First-principles data

## CaGaGe [P6$_{3}$/mmc, no. 194]
phonons alone in r2SCAN, at 300 K results
mean free path of electrons at 300 K in r2SCAN: 6.2 nm

## Ba2TiO4 [P21/c]
r2SCAN meta-GGA results
electronic permittivity: 3.64
lowest optical vibration at Γ: 47 cm⁻¹
highest vibration at Γ, with the longitudinal shift: 825 cm⁻¹
mean frequency of the polar vibrations: 129 cm⁻¹

## Ca6Zn2In [Immm]
r2SCAN+rVV10 results
remark: the magnetic order is undecided
net moment: 0.0 μB/atom

## Sr$_{2}$NiIr$_{2}$ [P4/mbm, no. 127]
r2SCAN meta-GGA results
energy of formation: 0.0 eV/atom